DFT results

O4SbSc [No. 14] was studied in DFT-PBEsol, where its volume per atom equals 11.8 Å3/atom.
Within DFT-r2SCAN, ordered Al0.5In0.5Te [No. 23] is found to have a volume per atom of 31.2 Å3/atom.
LiS2 [P21/c] was studied in PET-MAD-S 1.6 (machine-learned potential), where its lowest optical-branch frequency at the BZ center (negative for an imaginary mode) equals -157.1 cm-1.
Within DFT (LDA), Mo10TaTi [No. 12] is found to have a N(E) within ~0.4 eV of EF of 0.526 states/eV per atom.
NiSiZn [No. 131] was studied in AM05, where its volume per atom equals 13.7 Å3/atom.
CaCs2F6Mg [No. 225] was studied in DFT-PBEsol, where its isotropic shear modulus μ (Hill approximation) equals 34.74 GPa, its modulus of elasticity (Hill average) equals 87.70 GPa, its elastic constant C11 equals 108.6 GPa, its elastic constant C12 equals 37.87 GPa and its elastic constant C44 equals 34.33 GPa.
Within DFT-HSE06, KNa2BiBr6 [R3] is found to have a theoretical minimum direct energy gap of 4.583 eV.
Within DFT-r2SCAN, Y4In2O9 [Cm] is found to have a static k value of 20.2.